First-principles data

Task: estimate the r2SCAN meta-GGA result for Cl substituting for Si at the Σ5 (310)[001] symmetric tilt grain boundary in fluorite NiSi2 (substituting on the most compressed Si site, one solute atom per 0.92 nm²) (remark: not checked against measurements).
Answer: solute segregation energy, referenced to a substitutional site in bulk NiSi2 (negative values favour segregation) 0.25 eV